{"formula": "BaAg2RuBr8", "sg": "P-1", "xc": "HSE06", "computed smallest valence-to-conduction band separation at the same k-point [eV]": 1.14}
{"formula": "V6WAl", "sg": "Pm-3, no. 200", "xc": "r2SCAN", "g(E_F) [per eV per atom]": 0.91}
{"formula": "Sc2Rh4GeSi", "sg": "Amm2", "xc": "r2SCAN", "incompressibility [GPa]": 174}
{"formula": "C22H18N4O6", "sg": "P-1", "xc": "r2SCAN+rVV10 shifted to the HSE06 gap", "index of refraction at 46° to the a-axis for a wavelength of 589 nm": 1.53, "refractive index at 589 nm in a direction 6° from the b axis": 2.09, "index of refraction at 589 nm for light polarized 36° from the c-axis": 2.33}
{"formula": "Ta3Fe7NiPt", "sg": "P3m1, no. 156", "xc": "r2SCAN", "Ta 5d PDOS at E_F (states/eV/Ta atom)": 1.13, "Fe 3d PDOS at E_F (states/eV/Fe atom)": 0.82, "Ni 3d PDOS at E_F (states/eV/Ni atom)": 1.10, "Pt 5d PDOS at E_F (states/eV/Pt atom)": 0.54}
{"formula": "CoAmO3", "sg": "C2/m, no. 12", "xc": "r2SCAN+U", "computed smallest valence-to-conduction band separation at the same k-point [eV]": 0.20, "bandgap calculated with spin–orbit coupling (SOC) [eV]": 0.00}
{"formula": "FeCo5Ga2", "sg": "I4/mmm, no. 139", "xc": "r2SCAN", "elastic constant C11 [GPa]": 331, "elastic constant C12 [GPa]": 64.9, "elastic constant C13 [GPa]": 142, "elastic constant C33 [GPa]": 257, "elastic constant C44 [GPa]": 126, "elastic constant C66 [GPa]": 54.8}
{"formula": "Ba2TiGe2O8", "sg": "P4bm", "xc": "r2SCAN shifted to the HSE06 gap", "n(0)": 1.79, "electronic contribution to the dielectric constant": 3.22, "RI at 589 nm": 1.82, "long-wavelength Δn": 0.071, "589 nm birefringence": 0.073, "Abbe's number": 43}